Computed values

* ScZn12 (space group I4/mmm): DFT (PBE) energy of formation -0.13 eV per atom